Calculated properties

| compound | case | theory | r(F–Zn) for the newly formed bond, product [angstrom] | r(W–O) for the newly formed bond, product [angstrom] |
|---|---|---|---|---|
| clean (10-10) facet of wurtzite-structure ZnO | ligand transfer O* + WOF4 → O-WOF3* + F*, which hands F to a top Zn atom (originally bonded to 3 O), lateral cell area of 1.34 nm² | r2SCAN+rVV10 | 2.07 | 1.85 |